Q: What does hybrid DFT (HSE06) give for MgLi₆O₄ (Fd3̄m, no. 227)?
A: The calculated minimum direct band gap is 5.54 eV.

Task: estimate the r²SCAN+rVV10 result for MgBr₂ (P4₂/nmc, no. 137).
Answer: calculated minimum direct band gap 4.57 eV
As measured, MgBr2 (P-3m1) has a band gap of 8.2 eV.

Task: estimate the hybrid DFT (HSE06) result for Cd₂O₄C (Pnma, no. 62).
Answer: calculated minimum direct band gap 3.29 eV, calculated band gap with SOC 3.29 eV, theoretical density 5.39 g/cm³ and energy relative to competing phases 52 meV per atom

Q: What does r²SCAN+U give for BaCo₂As₂O₈ (R3̄, no. 148)?
A: The calculated minimum direct band gap is 3.37 eV and the calculated band gap with SOC is 2.95 eV.

Q: What does r²SCAN+rVV10 give for Ba2PdH4 (Pnma)?
A: The calculated minimum direct band gap is 1.42 eV.

Task: estimate the hybrid DFT (HSE06) result for Cu3ScS3 (R-3).
Answer: calculated minimum direct band gap 2.21 eV
As measured, Cu3ScS3 (trigonal, P-3) has a band gap of 1.86 eV (thermal gap from conductivity).

Task: estimate the DFT (r2SCAN) result for Mg5Tl2In12Si5Sb2As2P20 (C2).
Answer: calculated minimum direct band gap 1.01 eV

Q: What does hybrid DFT (HSE06) give for Th₂PtN₂ (P3̄m1, no. 164)?
A: The calculated minimum direct band gap is 1.15 eV and the calculated band gap with SOC is 0.92 eV.

Q: What does hybrid DFT (HSE06) give for LiSi₂BO₆ (C2, no. 5)?
A: The calculated minimum direct band gap is 8.19 eV.

Task: estimate the hybrid DFT (HSE06) result for Tc₂Y₂O₇ (Fd3̄m, no. 227).
Answer: calculated minimum direct band gap 2.92 eV

Q: What does hybrid DFT (HSE06) give for VNiAgO₄ (R3̄, no. 148)?
A: The calculated minimum direct band gap is 3.67 eV and the calculated band gap with SOC is 3.65 eV.

Q: What does r²SCANh give for Bi₂Na₃O₆ (P2/c, no. 13)?
A: The calculated minimum direct band gap is 1.44 eV, the theoretical density is 6.11 g/cm³ and the energy relative to competing phases is 40 meV per atom.

Task: estimate the hybrid DFT (HSE06) result for Ti₄BaO₉ (Pmmn, no. 59).
Answer: calculated minimum direct band gap 4.74 eV, calculated band gap with SOC 4.49 eV, theoretical density 4.53 g/cm³ and energy relative to competing phases 8 meV per atom
In experiments on Ti4BaO9 (Pmmn), the band gap is 3.7 eV and the density is 4.522 g/cm³ (orthorhombic, calculated from X-ray cell).

Task: estimate the hybrid DFT (HSE06) result for C₂O₇S (P2₁, no. 4).
Answer: calculated minimum direct band gap 6.46 eV

Q: What does hybrid DFT (HSE06) give for CrTl₃Se₃ (P2₁/m, no. 11)?
A: The calculated minimum direct band gap is 0.81 eV.

Task: estimate the hybrid DFT (HSE06) result for Na₂B₅C₂N₃ (C2/c, no. 15).
Answer: calculated minimum direct band gap 2.64 eV

Q: What does r²SCAN+rVV10 give for BeZnTe₂ (I4̄2d, no. 122)?
A: The calculated minimum direct band gap is 2.40 eV.

Q: What does r²SCAN+U give for KCoP2O7 (P21/c)?
A: The calculated minimum direct band gap is 1.66 eV.

Task: estimate the r²SCAN+U+rVV10 result for Bi₂CoO₇S (Pbcm, no. 57).
Answer: calculated minimum direct band gap 3.20 eV and calculated band gap with SOC 2.79 eV

Task: estimate the hybrid DFT (HSE06) result for Sr7W5O22 (P-1).
Answer: calculated minimum direct band gap 4.12 eV and theoretical density 5.80 g/cm³

Q: What does DFT (r2SCAN) give for MgLi₆Te₄ (P4₂/nmc, no. 137)?
A: The calculated minimum direct band gap is 3.08 eV.

Task: estimate the hybrid DFT (HSE06) result for Ga₃Ge₂As₃ (I2₁3, no. 199).
Answer: calculated minimum direct band gap 0.47 eV

Q: What does hybrid DFT (HSE06) give for AlLaCaO₄ (Pnma, no. 62)?
A: The calculated minimum direct band gap is 5.40 eV, the theoretical density is 4.27 g/cm³ and the energy relative to competing phases is 4 meV per atom.

Task: estimate the hybrid DFT (HSE06) result for SrBaS₂ (R3̄m, no. 166).
Answer: calculated minimum direct band gap 3.52 eV and calculated band gap with SOC 3.16 eV

Q: What does hybrid DFT (HSE06) give for Ti3O3N2 (Cmcm)?
A: The calculated minimum direct band gap is 2.90 eV, the theoretical density is 4.03 g/cm³ and the energy relative to competing phases is 13 meV per atom.

Task: estimate the r²SCANh result for SnNa₂Cs₂Si₁₁As₁₀P₂ (Pm, no. 6).
Answer: calculated minimum direct band gap 2.09 eV, theoretical density 3.32 g/cm³ and energy relative to competing phases 17 meV per atom

Q: What does hybrid DFT (HSE06) give for B3ON2F (P21)?
A: The calculated minimum direct band gap is 6.28 eV.

Q: What does hybrid DFT (HSE06) give for ZnGa2SnN4 (Pc)?
A: The calculated minimum direct band gap is 2.18 eV.

Q: What does hybrid DFT (HSE06) give for TiV2O7 (C2/c)?
A: The calculated minimum direct band gap is 3.70 eV.

Q: What does hybrid DFT (HSE06) give for GeC₂N₄ (P4̄n2, no. 118)?
A: The calculated minimum direct band gap is 5.60 eV and the calculated band gap with SOC is 5.27 eV.

Task: estimate the hybrid DFT (HSE06) result for Al₂SeS (R3m, no. 160).
Answer: calculated minimum direct band gap 3.27 eV and calculated band gap with SOC 2.21 eV

Q: What does hybrid DFT (HSE06) give for MgZnTeSe (R3m)?
A: The calculated minimum direct band gap is 2.14 eV, the calculated band gap with SOC is 1.84 eV, the theoretical density is 4.43 g/cm³ and the energy relative to competing phases is 8 meV per atom.